According to r2SCAN+D4, zinc-blende mercury selenide has a lattice constant a of 6.159 Å. As measured, HgSe (F-43m) has a = 6.08 Å (zincblende). According to revPBE+D3, NaBa$_4$Sb$_3$O$_{12}$ (Im-3m, cubic) has a static permittivity of 26.7. When NaBa4Sb3O12 (Im-3m) is measured, the static permittivity is 14.8 (cubic, at 1 MHz).